| formula | symmetry | method | volume [Å³/atom] |
|---|---|---|---|
| MnFe6Hg | P4/nmm | DFT (r2SCAN) | 13.4 |